## Y₃Pt₃Zn [Cmcm, #63]
r²SCAN results
ε2^inter(3 eV): 8.1
ε2^inter(5 eV): 7.7

## TiPdPt [Pnma]
r²SCAN results
ε2^inter(3 eV): 24
ε2^inter(5 eV): 9.4

## Sc2GaAlC [P4/mmm]
r²SCAN results
ε2^inter(3 eV): 15
ε2^inter(5 eV): 7.9

## Pt2GaSb [P-6m2]
r²SCAN results
ε2^inter(3 eV): 9.9
ε2^inter(5 eV): 9.5

## ScGaSn₂ [P4/mmm, #123]
r²SCAN results
ε2^inter(3 eV): 16
ε2^inter(5 eV): 7.6

## Nb₂Si [Pnma, #62]
r²SCAN results
ε2^inter(0.5 eV): 63
ε2^inter(0.75 eV): 50
ε2^inter(1 eV): 39
ε2^inter(1.25 eV): 32
ε2^inter(1.5 eV): 29
ε2^inter(2 eV): 26

## Hf₆ZnIn [P4/mmm, #123]
r²SCAN results
ε2^inter(0.5 eV): 67
ε2^inter(0.75 eV): 50
ε2^inter(1 eV): 56
ε2^inter(1.25 eV): 42
ε2^inter(1.5 eV): 35
ε2^inter(2 eV): 26

## GdRh₃B₂ [P6/mmm, #191]
r²SCAN results
ε2^inter(0.5 eV): 35
ε2^inter(0.75 eV): 31
ε2^inter(1 eV): 24
ε2^inter(1.25 eV): 28
ε2^inter(1.5 eV): 26
ε2^inter(2 eV): 16

## YbPd₂As₂ [I4/mmm, #139]
r²SCAN results
ε2^inter(0.5 eV): 58
ε2^inter(0.75 eV): 35
ε2^inter(1 eV): 18
ε2^inter(1.25 eV): 16
ε2^inter(1.5 eV): 14
ε2^inter(2 eV): 13

## Y₂RhPt [Fm3̄m, #225]
r²SCAN results
ε2^inter(3 eV): 7.0
ε2^inter(5 eV): 10

## La₂Ni₄Ga₃Sn [P4̄m2, #115]
r²SCAN results
ε2^inter(0.5 eV): 88
ε2^inter(0.75 eV): 58
ε2^inter(1 eV): 38
ε2^inter(1.25 eV): 22
ε2^inter(1.5 eV): 20
ε2^inter(2 eV): 15

## Nb₂VRh [Ama2, #40]
r²SCAN results
ε2^inter(3 eV): 17
ε2^inter(5 eV): 13

## Sr₂Ga₃ [Fdd2, #43]
r²SCAN results
ε2^inter(0.5 eV): 53
ε2^inter(0.75 eV): 34
ε2^inter(1 eV): 35
ε2^inter(1.25 eV): 32
ε2^inter(1.5 eV): 29
ε2^inter(2 eV): 19

## Mg3In2Ga2 [C2/m]
r²SCAN results
ε2^inter(0.5 eV): 158
ε2^inter(0.75 eV): 123
ε2^inter(1 eV): 98
ε2^inter(1.25 eV): 60
ε2^inter(1.5 eV): 42
ε2^inter(2 eV): 22

## Ca2Au2In [P4/mbm]
r²SCAN results
ε2^inter(3 eV): 5.3
ε2^inter(5 eV): 4.4

## TaS₂ [R3̄m, #166]
r2SCAN+rVV10 results
ε2^inter(0.5 eV): 0.23
ε2^inter(0.75 eV): 0.58
ε2^inter(1 eV): 3.3
ε2^inter(1.25 eV): 9.4
ε2^inter(1.5 eV): 8.7
ε2^inter(2 eV): 7.2